crystal  space group  theory  remark  result
monoclinic C2OZr4  C2/m  DFT (r2SCAN)  -  mean surface energy of the equilibrium shape 1.796 J/m²; share of the equilibrium shape on its main form of face 55 %; flatness of the equilibrium shape 1.24; elongation of the equilibrium shape 1.03; sphericity of the equilibrium shape 0.85; formation energy of a 5 nm particle -1.268 eV per atom
orthorhombic AlRuSc  Cmcm  DFT (r2SCAN)  -  mean surface energy of the equilibrium shape 1.83 J/m²; share of the equilibrium shape on its main form of face 19 %; flatness of the equilibrium shape 1.037; elongation of the equilibrium shape 1.08; sphericity of the equilibrium shape 0.97; formation energy of a 5 nm particle -0.409 eV per atom
tetragonal FeIrSb2Ti2  I-42d  DFT (r2SCAN)  -  mean surface energy of the equilibrium shape 1.68 J/m²; flatness of the equilibrium shape 1.01; elongation of the equilibrium shape 1; sphericity of the equilibrium shape 0.96; formation energy of a 5 nm particle -0.385 eV per atom
cubic MgNbPt2  Fm-3m  DFT (r2SCAN)  -  mean surface energy of the equilibrium shape 1.34 J/m²; flatness of the equilibrium shape 1; elongation of the equilibrium shape 1; sphericity of the equilibrium shape 0.93; formation energy of a 5 nm particle -0.461 eV per atom
antifluorite SiSr2  -  r2SCAN+rVV10  -  mean surface energy of the equilibrium shape 0.517 J/m²; flatness of the equilibrium shape 1; elongation of the equilibrium shape 1; sphericity of the equilibrium shape 0.85; formation energy of a 5 nm particle -0.290 eV per atom
tetragonal Mo5Ta7  P4/mmm  DFT (r2SCAN)  -  mean surface energy of the equilibrium shape 2.878 J/m²; share of the equilibrium shape on its main form of face 49 %; flatness of the equilibrium shape 1.02; elongation of the equilibrium shape 1; sphericity of the equilibrium shape 0.94; formation energy of a 5 nm particle 0.209 eV per atom
tetragonal OScTi  P4/nmm  DFT (r2SCAN)  -  mean surface energy of the equilibrium shape 1.38 J/m²; share of the equilibrium shape on its main form of face 46 %; flatness of the equilibrium shape 1.17; elongation of the equilibrium shape 1; formation energy of a 5 nm particle -1.956 eV per atom
monoclinic MnO6Pb2Te  C2/m  r2SCAN+U  -  mean surface energy of the equilibrium shape 0.69 J/m²; flatness of the equilibrium shape 1.04
cubic CoTi  Pm-3m  DFT (PBEsol)  -  mean surface energy of the equilibrium shape 2.007 J/m²; flatness of the equilibrium shape 1; elongation of the equilibrium shape 1; sphericity of the equilibrium shape 0.91; formation energy of a 5 nm particle -0.194 eV per atom
orthorhombic In2O12W3  -  DFT (PBEsol)  -  mean surface energy of the equilibrium shape 0.50 J/m²; share of the equilibrium shape on its main form of face 35 %; flatness of the equilibrium shape 1.262; elongation of the equilibrium shape 1.05; sphericity of the equilibrium shape 0.89; formation energy of a 5 nm particle -1.928 eV per atom
orthorhombic Br2CsIPb  Pnma  r2SCAN+rVV10  -  mean surface energy of the equilibrium shape 0.23 J/m²; share of the equilibrium shape on its main form of face 20 %; flatness of the equilibrium shape 1.01; elongation of the equilibrium shape 1.02; sphericity of the equilibrium shape 0.94; formation energy of a 5 nm particle -1.308 eV per atom
trigonal Ag3STe  P-3  r2SCAN+rVV10  with most of the surface rearranged  mean surface energy of the equilibrium shape 0.54 J/m²; flatness of the equilibrium shape 1.069; elongation of the equilibrium shape 1; sphericity of the equilibrium shape 0.95; formation energy of a 5 nm particle 0.031 eV per atom